Calculated properties

Task: estimate the r2SCAN result for the (10-1) face of BiScSe3 (#11).
Answer: surface formation energy 0.3 J m⁻²